| Formula | Space group | Case | Theory | Remark | Result |
|---|---|---|---|---|---|
| BaAu2PAs | I4mm | - | SevenNet-0 (machine-learned potential) | - | formation energy per atom -0.60 eV atom⁻¹ |
| TiMo2Ni9 | R3m | +1% uniaxial strain along [0001], other dimensions held | GGA-PBEsol | - | calculated E_gap 0.00 eV |
| B2 MgAg | - | - | PW91 | - | electronic density of states near the Fermi level (within about 0.2 eV) 0.287 states/eV per atom; Fermi-surface average of vF 12.66 10⁵ m/s |
| Ti2RhAl | P4/mmm | - | MACE-MPA-0 (machine-learned potential) | doubtful: it relaxed to a cell whose proportions differ from the given one's by over 8% | compression modulus 148 GPa |